Computed values

Task: estimate the r²SCAN+rVV10 result for a Br atom (bonded to Zr; one of 4 alike) of intact adsorbed ZrBr4 on (101) face of alpha-cristobalite SiO2 carrying 4.9 hydroxyls per square nanometre as single silanols (adsorbed at an areal density of 0.61/nm²).
Answer: internuclear distance of the bromine-zirconium bond 2.54 angstrom and Δz above the uppermost heavy atom of the adsorbate-free surface 0.9 angstrom

Q: What does HISS give for Si on Ga's site with added H near the interface of amorphous SiO2 on amorphous InGaZnO4 (2.5 Å into the amorphous InGaZnO4 from interface 1) (remark: one site in one model; shallow levels aren't counted)?
A: The Fermi-level-independent charge state in the band gap of amorphous InGaZnO4 is 2 e.

Q: What does a mean-field microkinetic model on r²SCAN+rVV10//rev-vdW-DF2 (worse than guessing on published processes) give for thermal molybdenum ALD on Mo(110) with allyl(cyclopentadienyl)molybdenum dicarbonyl followed by HCOOH (doses: 10 Pa for 2 s then 100 Pa for 10 s, with 5 s purges) (remark: this model missed its lab check; the precursor already loosens a ligand as it lands; the model has no sink for the precursor's carbon, so any that stays limits growth; saturation is unsure, as dense layers rebuild the surface; no growth of Mo, with solid C favoured; that may be false, as this functional puts deposition too far uphill; deposition starts late, within 200 more cycles)?
A: The net GPC (Mo, 400 °C) is 0.00 atoms/nm².

Task: estimate the PBEsol on r²SCAN+rVV10 geometries result for a free-standing (101) film of 6 cation layers cut from rutile (P42/mnm) SnO2 (bare) (remark: not checked against measurements).
Answer: surface energy γ (mean of both faces) 1.6 J/m2, energy with the rutile-structured bulk (P42/mnm) taken as zero 440.2 meV per cation and size of the vacuum-level shift from one face to the other 0.00 eV

Q: What does r²SCAN+rVV10 give for an inhibitor layer of butanoic acid (bound by nPrCOOH → C4H7O2* + ½ H2) on clean (100) surface of TiN (supercell area of 1.78 nm²) (remark: this method missed its lab check on layers' densities and losses; its electronic state is in doubt)?
A: The saturation coverage, until sites run out or further molecules gain over 1.6 eV less than the first is 5.6 molecules per nm².

Q: What does HSE06 on r²SCAN+rVV10 geometries give for a stack of α-In2Se3-type In2S3 (fourfold side up), α-In2Se3-type In2S3 (fourfold side down) and α-In2Se3-type In2S3 (fourfold side up) (bottom to top) in AcBbA BcCaB CbAaC stacking (stacking listed bottom to top, anions in uppercase) (remark: not checked against measurements)?
A: The valence band edge vs. the vacuum level above the top surface (at 0.39 of the way along Γ→K) is -5.995 eV, the projected weight of the highest-energy valence band state on layer 1 from the bottom is 0.00 %, the projected weight of the highest-energy valence band state on layer 2 from the bottom is 50 %, the projected weight of the highest-energy valence band state on layer 3 from the bottom is 50 %, the conduction band edge at Γ with respect to the vacuum level above the slab is -4.213 eV and the projected weight of the lowest-energy conduction band state on layer 1 from the bottom is 41 %.

Task: estimate the RPBE on rescaled r²SCAN geometries result for a freestanding NW (wire axis ∥ [100], D = 0.59 nm) of titanium monosilicide (Pnma, #62) (12 atoms per unit cell, composition Ti6Si6, T = 300 K, transport along the wire axis) (remark: not checked against measurements; partly reconstructed from the ideal cut; gapped, so only thermal carriers conduct and the value is very unsure).
Answer: ballistic conductance Gb 0.107 G₀, area-specific ballistic conductance G_bal/A 0.0298 ×10¹⁵ S/m², ballistic conductance per unit area normalised by its bulk value 0.122 and (σ/τ)/(σ/τ)_bulk at equal constant τ 0.0485

Q: What does r²SCAN+rVV10//rev-vdW-DF2 give for H–N bond cleavage in adsorbed NH on Rh(111), leaving H* and N* (remark: the same calculation in rev-vdW-DF2 missed its lab check; the slab's lower magnetic state isn't used)?
A: The activation energy from the adsorbed reactant is 1.18 eV.

Task: estimate the r²SCAN+rVV10 result for the removal of one surface atom as GeH2(g) on H-covered Ge(100) at 3.1 H atoms/nm², starting from the clean p(2×2) buckled-dimer surface (cell area 1.28 nm²) (remark: not checked against measurements; an upper bound).
Answer: removal energy at the easiest site found, with any ligands taken from the surface 4.98 eV

Q: What does DFT-HSE06 give for As-site Cl in zincblende indium monoarsenide?
A: The shortest Cl–In bond length, q = +2 is 2.81 angstrom and the Cl dopant offset from the lattice site at q = +2 is 0.10 angstrom.

Q: What does DFT-r2SCAN give for O-site N in indium gallium zinc oxide (P2/m, #10) (cation-ordered structure, O site coordinated by 3 In + 1 Zn (mean distance 2.12 Å), total magnetic moment 0 μB for q = +5 and 1 μB for q = +4) (remark: it has rearranged away from the named sites; an unsure charge correction; one charge would lose its carrier to a band)?
A: The ΔQ (+5/+4) is 3.26 amu^½ Å and the largest atomic displacement between the +5 and +4 charge states is 0.16 angstrom.

Q: What does RPBE + dilute-defect thermodynamics with r²SCAN vibrations give for aluminum antisite on the zirconium site paired with zirconium interstitial in Zr4Al3 (P6/mmm, #191) (minimum-energy arrangement from the configurations searched) (remark: not checked against measurements)?
A: The log₁₀ of the thermal-equilibrium defect concentration per lattice site at 400 °C at exact stoichiometry is -28.1, the log10 of the equilibrium defect site fraction (per lattice site) at 400 °C, 0.2 at.% Al excess is -24.1 and the log10 of the equilibrium defect site fraction (per lattice site) at 400 °C, 0.2 at.% Zr excess is -32.0.

Q: What does DFT-r2SCAN give for a freestanding NW (wire axis ∥ [110], D = 1.02 nm) of copper (Fm-3m, #225) (18 atoms in one repeat length)?
A: The average change in bond distances from the unrelaxed bulk cut to the optimized geometry is -1.1 % and the maximum transverse internuclear separation d_max in the wire is 9.5 angstrom.

Task: estimate the r²SCAN-D4/SMD//B3LYP-D4 result for the aqueous cleavage of the Si-O bond of SiH2(SiH3)-OH (a cluster model of silicon) by F⁻ (3 additional explicit water molecules, 1 M etchant, associative mechanism) (remark: this method missed its lab check; rough, as its top isn't a saddle).
Answer: activation free energy at 25 °C (largest rise from the reactants or any earlier minimum) 77.1 kJ mol⁻¹ and log10 of the Eyring rate constant per bond (s⁻¹) at 25 °C and 1 M etchant -0.7

Task: estimate the DFT-r2SCAN result for the B20 CoSi(001) / 7 atomic planes of Ti-terminated rock-salt TiN(111) / B20 CoSi(001) junction (bottom layer first, near-coincidence cell with 5, 12 and 5 surface unit cells, strain no more than 2.4%, twist angles between neighbouring crystals' close-packed directions θ1 = 7°, θ2 = 7°) (remark: an idealized interface).
Answer: layer spacing where TiN meets the upper CoSi slab 2.40 angstrom, minimum N-Si distance at the interface between the TiN and the upper CoSi 3.27 angstrom, minimum N-Co distance at the interface between the TiN and the upper CoSi 3.18 angstrom, minimum Ti-Si distance at the interface between the TiN and the upper CoSi 2.38 angstrom and minimum Ti-Co distance at the interface between the TiN and the upper CoSi 2.30 angstrom

Q: What does optB88-vdW//rev-vdW-DF2 give for the reaction TaI5* + AlH3* → AlH3I* + TaI4* on the Al-terminated Al3Ta(110) surface (remark: this method puts whole depositions too far uphill)?
A: The ΔE_rxn (species adsorbed separately) is -1.17 eV.

Task: estimate the r²SCAN-D4/SMD//B3LYP-D4 result for the hydrolytic cleavage of the Si-C bond in aqueous Si(OH)3-CH3 (a cluster representing a low-k OSG dielectric) (associative pathway in pure water, 3 extra explicit H2O) (remark: this method missed its lab check).
Answer: complexation free energy at 25 °C (reactant complex minus separated reactants) 7.3 kJ mol⁻¹, free energy ΔG of the reaction intermediate referenced to infinitely separated reactants (adduct, 25 °C) 101.2 kJ mol⁻¹, Gibbs free energy change ΔG on going from the separated reactants to the second TS (Si–C scission and hydrogen transfer) at 25 °C 185.5 kJ mol⁻¹ and Gibbs free energy change from the separated reactants to the product complex at 25 °C -81.8 kJ mol⁻¹

Q: What does RPBE//rev-vdW-DF2 give for AlH2(N(CH3)3)(ads) → AlH(N(CH3)3)(ads) + H(ads) on Ni(111) (remark: this method puts whole depositions too far uphill)?
A: The ΔE_rxn (species adsorbed separately) is -0.21 eV.

Task: estimate the HSE06 on r²SCAN geometries result for an O atom (bonded to 1 In and 3 Zn; 2.72 Å from the defect) at an O vacancy (charge +2; the missing O was bonded to 4 Zn; nearest metals Zn at 2.4 Å, Zn at 2.5 Å, Zn at 2.5 Å, Zn at 2.6 Å and Zn at 2.8 Å) in non-crystalline In-Zn oxide of metal composition In:Zn = 1:3 (remark: such values missed their lab check; a learned potential made the glass).
Answer: ¹⁷O quadrupolar coupling constant C_Q 1.52 MHz

Q: What does scalar-relativistic ωB97M-V give for an isolated pair of neutral Cd and Au atoms (lowest electronic state found, spin-unrestricted) (remark: unlike r2SCAN's)?
A: The N↑ − N↓ at 0.5 Å separation is 3 and the N↑ − N↓ at 1 Å separation is 1.

Task: estimate the DFT-PBEsol result for Mg in an interstitial position in bixbyite indium sesquioxide (Ia-3, #206) (ground-state configuration along the migration path) (remark: not checked against measurements).
Answer: relaxation volume ΔV_rel of the +2 charge state, Fermi energy at the valence band edge 8.0 Å³ and relaxation volume (charge state +2, electron reservoir at the CBM) 18.6 Å³

Q: What does scalar-relativistic ωB97M-V give for a free pair of neutral aluminum and zinc atoms (lowest-lying state found, unrestricted orbitals) (remark: unlike r2SCAN's)?
A: The N↑ − N↓ at 1.5 Å separation is 1.

Q: What does r²SCAN+rVV10 give for a shorted BaTiO3 FeCAP (P4mm phase, (001) orientation) with MoO2-terminated SrMoO3(001) on both sides (17 cation planes thick, ending in BaO, cubic perovskite SrMoO3 strained to fit the film, abrupt single-domain model, at the interface that the polarization points toward) (remark: not checked against measurements)?
A: The number of contacts per unit area between film O and electrode Mo atoms is 6.4 per nm², the shortest contact distance between film O and electrode Mo atoms is 2.06 angstrom, the mean contact distance d(O_film–Mo_electrode) is 2.06 angstrom, the number of contacts per unit area between film Ba and electrode O atoms is 25.4 per nm², the shortest contact distance between film Ba and electrode O atoms is 2.89 angstrom and the mean contact distance d(Ba_film–O_electrode) is 2.89 angstrom.

Q: What does RPBE+D4 give for interstitial H at the coincidence interface of NiAl(110) with two sheets of graphene (a single solute atom per 1.04 nm², 9:20 in-plane cell ratio, misoriented by 30°, graphene strained 0.8%/-1.2%) (remark: the same calculation in r2SCAN missed its lab check; an idealized interface, with no sites tried inside the graphene)?
A: The strengthening/embrittling energy per solute atom in the Rice-Wang model (solute on the cleaved graphene face, embrittling when negative) is 1.91 eV.